Q: What does r²SCAN-D4//ωB97X-D3(BJ) give for Sn(OH)2Cl2 + H2O → Sn(OH)3Cl + HCl (gas-phase protonolysis) (remark: the same calculation in ωB97M-V missed its lab check on activation energies; the saddle lies below the separated products)?
A: The activation enthalpy at 298 K (from separated reactants, singlet path) is 21.2 kJ/mol.

Task: estimate the r²SCAN-D4//ωB97X-D3(BJ) (ωB97X-V for some structures) result for the gas-phase ligand exchange WH(O)Cl3 + AlH3 → WH2(O)Cl2 + AlH2Cl (remark: not checked against measurements).
Answer: activation enthalpy at 298 K (from separated reactants, singlet path) -10.4 kJ/mol

Q: What does PBE0-D3(BJ)//ωB97X-D3(BJ) give for TaHF4 + H2 → TaH2F3 + HF (gas-phase protonolysis) (remark: the same calculation in ωB97M-V missed its lab check on activation energies; the saddle lies below the separated products)?
A: The activation enthalpy at 298 K (from separated reactants, singlet path) is 148.2 kJ/mol.

Q: What does r²SCAN-D4//ωB97X-D3(BJ) give for the gas-phase ligand exchange Ga(CH3)3 + Si(CH3)3(N(CH3)2) → Ga(N(CH3)2)(CH3)2 + Si(CH3)4 (remark: not checked against measurements)?
A: The activation enthalpy at 298 K (from separated reactants, singlet path) is 100.5 kJ/mol.